Computed values

According to r2SCAN meta-GGA, ordered Bi-for-Ge substitution (1 per 16 Ge sites) in Ge [Fd-3m] (neutral Ge15Bi supercell, space group F-43m, uniaxial tension along [111], all other stress components relaxed) (remark: the structure may change to another form before the highest stress) has a strain energy at 12.5% tensile strain of 100.3 meV atom⁻¹, a strain energy at 15% tensile strain of 138.6 meV atom⁻¹, a strain energy at 17.5% tensile strain of 179.3 meV atom⁻¹, a strain energy at 18.8% tensile strain of 199.6 meV atom⁻¹ and a strain energy at 20% tensile strain of 219.3 meV atom⁻¹.
At the r2SCAN meta-GGA level, ordered Mn-for-Mo substitution (1 per 16 Mo sites) in Mo [Im-3m] (Mo15Mn cell in Pm-3m, no net charge, uniaxial-stress tension in [100], other stress components zero) shows a strain energy at 1% tensile strain of 1.7 meV atom⁻¹, a strain energy at 2.5% tensile strain of 10.5 meV atom⁻¹, a strain energy at 5% tensile strain of 39.9 meV atom⁻¹, a strain energy at 7.5% tensile strain of 84.2 meV atom⁻¹, a strain energy at 10% tensile strain of 139.6 meV atom⁻¹ and a strain energy at 12.5% tensile strain of 201.3 meV atom⁻¹.